First-principles data

Compound; Symmetry; Method; Result; measured
Ca2SnS4; Cmmm; r²SCAN; magnetic moment per atom 0.00 Bohr magnetons per atom; -
γ-BrCu; F-43m, no. 216; r²SCAN; E_f -0.33 eV atom⁻¹; formation enthalpy = -105 kJ/mol, or -0.544 eV/atom (single crystal, 298.15 K)
GeO24Sr8Ti7; R-3, no. 148; r²SCAN; V/N 11.8 Å^3/atom; -
GeInLaPt; Immm, no. 71; r²SCAN; E_f -0.90 eV atom⁻¹; -